1. Hf2PtS6 [P-3m1], As substituting for S (site 3 of 3), 1 in 24: GGA-PBEsol (remark: doubtful: it includes the strain energy of another functional's geometry) substitution energy 2.64 eV